Compound; Symmetry; System; Functional; Result
hexagonal Nb3CN2; P-6m2, No. 187; neutral nitrogen-on-carbon antisite (N_C), supercell of 24 atoms; GGA-PBE; electronic density of states near the Fermi level (within about 0.4 eV) 0.344 states/eV per atom
monoclinic HfTiSi2; P21/m, No. 11; -; GGA-PBE; electronic density of states near the Fermi level (within about 0.4 eV) 0.368 states/eV per atom
rhombohedral tetraindium tritelluride; R-3m, No. 166; neutral indium vacancy (V_In) (next to 6 Te), supercell of 28 atoms; GGA-PBEsol; electronic density of states near the Fermi level (within about 0.4 eV) 0.407 states/eV per atom
rhombohedral MnFe3; R-3m, No. 166; -; r²SCAN; "electronic density of states near the Fermi level (within about 0.4 eV) 0.887 states/eV per atom; spin polarization near the Fermi level 36.47 %; highest spin moment of any atom 2.360 μB"
HfTi3C2N2; Pm; Nb substituting for Ti (site 3 of 3), 1 in 12; GGA-PBE; electronic density of states near the Fermi level (within about 0.4 eV) 0.324 states/eV per atom
WMo3N4; P-6m2; neutral W vacancy, 32-atom cell; LDA; electronic density of states near the Fermi level (within about 0.4 eV) 0.368 states/eV per atom
Cd3Ag3In2; Fmmm; -; GGA-PBE; "electronic density of states near the Fermi level (within about 0.4 eV) 0.344 states/eV per atom; mixing energy relative to Ag3In and Cd3In in the Pm-3m structure 15.46 meV/atom"
tetragonal Sr4Sb4BiP3; I4mm, No. 107; -; r²SCAN; electronic density of states near the Fermi level (within about 0.4 eV) 0.229 states/eV per atom